Simulation summary

Crystal, Case, Method, Ionization energy [eV]
(11-20) delafossite copper indium oxide surface, 10.1 Å thick, GGA-PBE, 4.60